Simulation summary

Formula, System, Functional, Remark, Rising-edge energy at 0.25 Mb in the O K-edge absorption spectrum [eV], O K-edge absorption centroid position in the 528–548 eV window [eV], Energy position of peak 1 of 4 in the O K-edge X-ray absorption near-edge structure [eV], O K-edge photoabsorption peak location (no. 2 of 4) [eV], O K-edge XANES peak position (peak 3 of 4) [eV], Location of the 4th of 4 maxima in the O K-edge absorption cross-section [eV]
amorphous InGaZnO4 of low density (5.24 g/cm³), "O atom (neighbours Zn at 1.92 Å (which has 4 O), Zn at 2.11 Å (5 O), In at 2.12 Å (6 O), In at 2.16 Å (6 O)), defect-free, quenched sample 2, 1 eV broadening, energy scale calibrated to ZnO's measured peak", r2SCAN with a full core hole, such values missed their lab check; a learned potential made the glass, 531.81, 538.70, 534.6, 538.7, 541.5, 546.4